{"compound": "Lu-Pt-In compound LuPtIn", "space_group": "P6̄2m, No. 189", "method": "PBEsol+SOC", "phonon-limited resistivity at 300 K [μΩ cm]": 44.0}
{"compound": "RbNaPb2As2", "space_group": "P3m1", "system": "at 300 K", "method": "r2SCAN+rVV10", "frequency below which heat is carried (50%) [cm-1]": 31, "frequency below which heat is carried (90%) [cm-1]": 54}
{"compound": "BaSrPtO₃ (barium strontium platinum oxide)", "space_group": "C2/m, No. 12", "method": "DFT-r2SCAN", "vibrational free energy (50 K) [meV/atom]": 45, "vibrational free energy (100 K) [meV/atom]": 41, "vibrational free energy (200 K) [meV/atom]": 25, "vibrational free energy (298 K) [meV/atom]": 0.0, "vibrational free energy (600 K) [meV/atom]": -118, "vibrational free energy (1000 K) [meV/atom]": -333}
{"compound": "K2TiF6", "space_group": "P-3m1", "method": "DFT-r2SCAN", "static dielectric constant": 7.8}
{"compound": "BaCu₂ZrS₄ (barium copper zirconium sulfide)", "space_group": "I222, No. 23", "method": "DFT-r2SCAN", "electronic permittivity": 6.23, "ionic permittivity": 7.20, "refractive index": 2.50, "birefringence": 0.165, "reflectance below the gap": 0.183, "electronic polarisability [Å³ per formula unit]": 29.3}
{"compound": "Cr-Au compound CrAu₄", "space_group": "I4/m, No. 87", "method": "DFT-r2SCAN", "percent change of axes for 1 percent of volume (a)": 0.32, "percent change of axes for 1 percent of volume (c)": 0.36}
{"compound": "Bi2 Br1 Eu1 O4", "space_group": "P4/mmm, No. 123", "method": "DFT-r2SCAN", "vibrational free energy (50 K) [meV/atom]": 45, "vibrational free energy (100 K) [meV/atom]": 41, "vibrational free energy (200 K) [meV/atom]": 25, "vibrational free energy (298 K) [meV/atom]": 0.0, "vibrational free energy (600 K) [meV/atom]": -118, "vibrational free energy (1000 K) [meV/atom]": -333}
{"compound": "As1 S2 Sc3", "space_group": "Immm, No. 71", "method": "DFT-r2SCAN", "nearest neighbours (Sc–S) [Å]": 2.64, "nearest neighbours (Sc–As) [Å]": 2.65}